Al₂In₃P₃As₂ (R3m, no. 160); PBE; hole effective mass (harmonic mean over directions): 0.153 mₑ
HfBaCCl (R3m, no. 160); PET-OMat-S (machine-learned potential); incompressibility: 67 GPa
SiGe5N8 (Pm), neutral N vacancy (site 3 of 8), 28-atom cell, from the pure elements; PBE; energy of formation: 2.29 eV
theta-TaN (P-6m2), O substituting for N, 25% O; WC; density of states N(E) averaged over approximately EF ± 0.4 eV: 0.332 states/eV per atom